We ran r2SCAN+rVV10 on SbSe2 in C2/m and found that its heat of formation is -0.23 eV per atom. When AcRuIrGe2 in I-4m2 is calculated with DFT (r2SCAN), the heat of formation is -0.78 eV per atom. When Sr3Pd2Zn4 in C2/m is calculated with DFT (r2SCAN), the heat of formation is -0.43 eV per atom. We ran DFT (r2SCAN) on SrNiGa4 intermetallic in Cmcm and found that its heat of formation is -0.40 eV per atom. When LiMn(HPO4)2 in P21212 is calculated with r2SCAN+U, the heat of formation is -2.16 eV per atom. We ran DFT (r2SCAN) on Sr2RhIr3Ga4 intermetallic in P-4m2 and found that its heat of formation is -0.66 eV per atom. We ran r2SCAN+rVV10 on Rb4EuBr6 in R-3c and found that its heat of formation is -2.08 eV per atom. We ran DFT (r2SCAN) on Sc2MnSi2 (scandium manganese silicide) in C2/m and found that its heat of formation is -0.75 eV per atom. We ran DFT (r2SCAN) on FeAuAl2 intermetallic in P4/mmm and found that its heat of formation is -0.30 eV per atom. We ran DFT (r2SCAN) on K2B12F12 in C2/c and found that its heat of formation is -2.01 eV per atom. When Ca2FeIrO6 (calcium iron iridium oxide) in C2/m is calculated with r2SCAN+U, the heat of formation is -2.14 eV per atom. We ran r2SCAN+rVV10 on Cs3TiCl7 in P4/mbm and found that its heat of formation is -2.22 eV per atom. We ran DFT (r2SCAN) on TaNb6W5 intermetallic in Immm and found that its heat of formation is -0.02 eV per atom. When VNi4Pt3 in I4/mmm is calculated with DFT (r2SCAN), the heat of formation is -0.22 eV per atom. When RbSn2BrCl4 in I4/mcm is calculated with r2SCAN+rVV10, the heat of formation is -1.44 eV per atom. When MoPd3Pt12 intermetallic in P4/mmm is calculated with DFT (r2SCAN), the heat of formation is -0.11 eV per atom. When ScMnPdPt intermetallic in F-43m is calculated with DFT (r2SCAN), the heat of formation is -0.89 eV per atom. When ZrNbB3 (zirconium niobium boride) in Cmcm is calculated with DFT (r2SCAN), the heat of formation is -0.95 eV per atom. We ran r2SCAN+rVV10 on C17H12BrF5N2 in P1 and found that its heat of formation is -0.29 eV per atom. We ran DFT (r2SCAN) on LiB2AsO6 in R-3 and found that its heat of formation is -2.10 eV per atom. We ran r2SCAN+rVV10 on PaAt4 in C2/m and found that its heat of formation is -0.82 eV per atom. When Cs3Ca2CuCl9 (cesium calcium copper chloride) in C2/m is calculated with r2SCAN+rVV10, the heat of formation is -2.26 eV per atom. We ran DFT (r2SCAN) on Ba9Sn3N2 (barium tin nitride) in P-3m1 and found that its heat of formation is -0.75 eV per atom. When Ca2LaAg3 intermetallic in Cmmm is calculated with DFT (r2SCAN), the heat of formation is -0.28 eV per atom. We ran r2SCAN+rVV10 on RbK5Cl6 in C2/m and found that its heat of formation is -2.28 eV per atom. We ran DFT (r2SCAN) on Ta4GaAlC2 (tantalum gallium aluminum carbide) in P-6m2 and found that its heat of formation is -0.58 eV per atom. When Pd2GeAs in Pmc21 is calculated with DFT (r2SCAN), the heat of formation is -0.35 eV per atom. We ran DFT (r2SCAN) on In8Bi intermetallic in I4/mmm and found that its heat of formation is 0.02 eV per atom. We ran DFT (r2SCAN) on Mn5Ru6Si (manganese ruthenium silicide) in Immm and found that its heat of formation is -0.27 eV per atom. We ran DFT (r2SCAN) on TaW5Mo2 intermetallic in Pbam and found that its heat of formation is -0.07 eV per atom. When HfTi5Zn4 in P4/mmm is calculated with DFT (r2SCAN), the heat of formation is -0.17 eV per atom. We ran r2SCAN+U+rVV10 on NaMnBr2Cl in Cmcm and found that its heat of formation is -1.57 eV per atom.